According to hybrid DFT (HSE06), a C dangling bond (backed by three Si) with Al in place of the C near the interface of SiO2 on the polar faces of 4H-SiC (0.9 Å into the 4H-SiC from interface 2, the C face, (000-1), of 4H-SiC against SiO2) (remark: one site in one model; its depth differs with its charge; this method missed its lab check) has a transition level above valence band of 4H-SiC (0/-1) of 2.67 eV.